Sn₅Ge₃O₈ (Pmm2, No. 25), two-dimensional crystal, 1 layer thick
functional: r2SCAN+rVV10
mean distance to the nearest neighbour: 2.109 Å
height between the outermost atoms: 7.053 Å
lattice constant a: 5.205 Å
lattice constant b: 5.212 Å

Cs2RbScF6 (Fm-3m), (110) surface, 6.6 Å film
functional: hybrid DFT (HSE06)
mean distance to the nearest neighbour: 2.268 Å
distance between the film's outermost nuclei: 5.216 Å
shortest distance between two atoms: 1.973 Å

Cu₃Ni₂Pt(010) (Cm, No. 8), 3.9-Å-thick slab
functional: DFT (PBEsol)
mean distance to the nearest neighbour: 2.417 Å
distance between the film's outermost nuclei: 2.662 Å
shortest distance between two atoms: 2.244 Å

LaY2Sc2, (101) film, about 12 Å thick (on the ordered crystal's own axes), with Zr for the outermost Sc
functional: DFT (PBEsol)
mean distance to the nearest neighbour: 3.147 Å
height between the outermost atoms: 10.66 Å
distance from a replaced site to the nearest atom of the rest of the film: 3.036 Å

Pt₅Ti₃(110) (P4/mmm, No. 123), 11.7-Å-thick slab
functional: DFT (r2SCAN)
mean distance to the nearest neighbour: 2.610 Å
distance between the film's outermost nuclei: 9.316 Å
shortest distance between two atoms: 2.549 Å

Pd₄PtRh(001) (C2/m, No. 12), 8.4-Å-thick slab
functional: DFT (r2SCAN)
mean distance to the nearest neighbour: 2.693 Å
distance between the film's outermost nuclei: 6.604 Å
shortest distance between two atoms: 2.673 Å

KCaBrI2 (P21/m), (010) surface, 4.6 Å film
functional: DFT (r2SCAN)
mean distance to the nearest neighbour: 2.927 Å
distance between the film's outermost nuclei: 4.113 Å
shortest distance between two atoms: 2.710 Å

hcp Ni(11-20) (P6₃/mmc, No. 194), 6.1-Å-thick slab
functional: DFT (PBEsol)
mean distance to the nearest neighbour: 2.363 Å
distance between the film's outermost nuclei: 4.703 Å
shortest distance between two atoms: 2.352 Å

Nb₅Te(010) (Cmmm, No. 65), 20.6-Å-thick slab
functional: DFT (r2SCAN)
mean distance to the nearest neighbour: 2.858 Å
distance between the film's outermost nuclei: 18.39 Å
shortest distance between two atoms: 2.807 Å

Mg4In4Sn (I4/mmm), (001) surface, 4.4 Å film
functional: DFT (r2SCAN)
mean distance to the nearest neighbour: 2.966 Å
distance between the film's outermost nuclei: 2.628 Å
shortest distance between two atoms: 2.901 Å

Hf2Ga2Al (Fdd2), (100) surface, 4.7 Å film
functional: DFT (r2SCAN)
mean distance to the nearest neighbour: 2.639 Å
distance between the film's outermost nuclei: 3.767 Å
shortest distance between two atoms: 2.528 Å

Zr₈Sc(001) (I4/mmm, No. 139), 6.6-Å-thick slab
functional: DFT (r2SCAN)
mean distance to the nearest neighbour: 3.083 Å
distance between the film's outermost nuclei: 4.557 Å
shortest distance between two atoms: 3.060 Å

Ga₃Zn₆Sr₂(10-10) (P-62m, No. 189), 6.7-Å-thick slab
functional: DFT (r2SCAN)
mean distance to the nearest neighbour: 2.690 Å
distance between the film's outermost nuclei: 5.164 Å
shortest distance between two atoms: 2.567 Å

mixed-valence perovskite AuCsBr₃(100), 15.3-Å-thick slab
functional: DFT (r2SCAN)
mean distance to the nearest neighbour: 2.741 Å
distance between the film's outermost nuclei: 15.13 Å
shortest distance between two atoms: 2.415 Å

MgLaRu (P-62m), (10-10) surface, 6.3 Å film
functional: DFT (r2SCAN)
mean distance to the nearest neighbour: 2.468 Å
distance between the film's outermost nuclei: 5.364 Å
shortest distance between two atoms: 2.277 Å

Ca₄GeS₅(100) (I4, No. 79), 4.4-Å-thick slab
functional: DFT (r2SCAN)
mean distance to the nearest neighbour: 2.615 Å
distance between the film's outermost nuclei: 4.112 Å
shortest distance between two atoms: 2.202 Å

CuWTi, (100) slab, thickness ≈ 8 Å, indices referred to the ordered cell, Ni substituted for the outermost Cu
functional: DFT (PBEsol)
mean distance to the nearest neighbour: 2.525 Å
height between the outermost atoms: 6.072 Å
distance from a replaced site to the nearest atom of the rest of the film: 2.426 Å

ReWTaS₆ (Cm, No. 8), two-dimensional crystal, 1 layer thick
functional: r2SCAN+D3(BJ)
mean distance to the nearest neighbour: 2.400 Å
height between the outermost atoms: 3.176 Å
lattice constant a: 3.194 Å
lattice constant b: 16.56 Å

NiHf₂GeSi(010) (C2/m, No. 12), 3.9-Å-thick slab
functional: DFT (r2SCAN)
mean distance to the nearest neighbour: 2.494 Å
distance between the film's outermost nuclei: 2.628 Å
shortest distance between two atoms: 2.350 Å

Ga₂MoTi₂(100) (P4/mbm, No. 127), 13.5-Å-thick slab
functional: DFT (r2SCAN)
mean distance to the nearest neighbour: 2.565 Å
distance between the film's outermost nuclei: 12.58 Å
shortest distance between two atoms: 2.459 Å

Cd₂SeTe(100) (Pmn2₁, No. 31), 8.9-Å-thick slab
functional: DFT (r2SCAN)
mean distance to the nearest neighbour: 2.661 Å
distance between the film's outermost nuclei: 7.446 Å
shortest distance between two atoms: 2.600 Å

RhPtCu2 (R3m), (11-20) surface, 5.3 Å film
functional: DFT (r2SCAN)
mean distance to the nearest neighbour: 2.516 Å
distance between the film's outermost nuclei: 4.036 Å
shortest distance between two atoms: 2.480 Å

InIr₂Ca₂, (100) slab, thickness ≈ 10 Å, indices referred to the ordered cell, Ba substituted for the outermost Ca
functional: DFT (PBEsol)
mean distance to the nearest neighbour: 2.686 Å
height between the outermost atoms: 10.29 Å
distance from a replaced site to the nearest atom of the rest of the film: 3.074 Å

Sn2Si7C (R3m), (11-20) surface, 3.8 Å film
functional: DFT (r2SCAN)
mean distance to the nearest neighbour: 2.215 Å
distance between the film's outermost nuclei: 2.856 Å
shortest distance between two atoms: 1.773 Å